{"formula": "single Ca atom on free-standing monolayer 1H-MoSe2 with a single Mo vacancy", "case": "at its energetically most favourable site", "xc": "r2SCAN+rVV10", "distance from the sheet's mid-plane [Å]": 0.00, "Bader charge on the Ca atom [e]": 1.34, "site-projected moment of Ca (Hirshfeld scheme) [μ_B]": 0.07, "total spin moment of the cell [μ_B]": 2, "shortest Ca–Se distance d_min [Å]": 2.76, "shortest Ca–Mo distance d_min [Å]": 3.44}